Compound  Symmetry  Method  Remark  Energy relative to the composition-weighted average of Au4Ag3In2 and Au4Ag3Cd2 in their C2/m forms [meV atom⁻¹]
Au4Ag3CdIn  Cm  LDA (VWN)  doubtful: it includes the strain energy of another functional's geometry  3.626